{"compound": "AgCu6", "space_group": "#148", "method": "DFT-PBEsol", "volume [Å³/atom]": 12.1}
{"compound": "SrLaIr2Ga2", "space_group": "#164", "method": "DFT-r2SCAN", "lattice constant a [Å]": 4.282, "lattice constant c [Å]": 8.688, "density [g/cm³]": 9.031, "mean distance to the nearest neighbour [Å]": 2.732, "shortest distance between two atoms [Å]": 2.478}
{"compound": "BaMg2AuAg", "space_group": "I4mm", "system": "(100) surface, 6.7 Å film", "method": "DFT-HSE06", "remark": "doubtful: it includes the strain energy of another functional's geometry", "surface energy [J/m2]": 0.65}
{"compound": "RuNi6Cu", "space_group": "P4/mmm", "system": "neutral Cu-on-Ru antisite, 32-atom cell", "method": "DFT-r2SCAN", "density of states within about 0.4 eV of the Fermi level [states/eV per atom]": 1.014, "spin polarisation near the Fermi level [%]": -43.35, "largest spin moment on one atom [μB]": 1.614}